Simulation summary

VASP (PBEsol, Makov-Payne) run on Ti–V_O pair (threefold O site) in HfO2 at Δμ(O) = −3.9 eV (remark: Fermi level 2 eV below the conduction edge) finished: formation energy = 0.716 eV